DFT results

[r2SCAN] pyrochlore lutetium titanate, (110) face: γ_surf = 1.34 J/m2
[r²SCAN+rVV10] orthorhombic Ag₂SiTe₂Se in Cmc2₁, (101) face: γ_surf = 0.35 J/m2
[r2SCAN] tetragonal ZrIn in P4/mmm, (211) face: γ_surf = 1.47 J/m2
[r²SCAN+rVV10] CdZn4Te5 in P3m1, (10-10) surface: γ_surf = 0.36 J/m2
[r2SCAN] orthorhombic SrAg₄Ge₂ in Cmmm, (150) face: γ_surf = 0.81 J/m2
[r2SCAN] trigonal Sr₉Sn₃N₂ in P3̄m1, (011̄2) face: γ_surf = 0.67 J/m2
[r2SCAN] rhombohedral ScVNi₂Sn₂ in R3m, (101̄4) face, NM calculation (remark: may be polar): γ_surf = 1.80 J/m2
[r2SCAN] YCu2P2 in P-3m1, (10-11) surface: γ_surf = 0.76 J/m2
[r2SCAN] tetragonal SmCuSb₂ in P4/nmm, (103) face: γ_surf = 0.78 J/m2
[r²SCAN+rVV10] triclinic Sr₁₄Nb₆O₂₉ in P1, (102) face (remark: perhaps lowered by a distortion): γ_surf = 1.04 J/m2
[r2SCAN] hexagonal MgCu₂ in P6₃/mmc, (101̄2) face: γ_surf = 1.39 J/m2
[r²SCAN+rVV10] Al2PbTe in I-42d, (100) surface: γ_surf = 0.57 J/m2
[PBEsol] tetragonal Ti₂CuSb₃ in P4̄m2, (110) face: γ_surf = 1.08 J/m2
[r²SCAN+rVV10] orthorhombic NbMo₅ in Cmmm, (130) face: γ_surf = 3.48 J/m2
[r²SCAN+rVV10] orthorhombic HfGeTe₄ in Cmc2₁, (041) face: γ_surf = 0.27 J/m2
[r²SCAN+rVV10] tetragonal Sc₂Mg₃ in I4/mmm, (001) face: γ_surf = 0.89 J/m2